Simulation summary

In3GaPSb3 (R3m), at 1.5 GPa by PET-OMat-S (machine-learned potential) => lowest ω$_{opt}$(Γ) (< 0 if imaginary) 24.31 cm^-1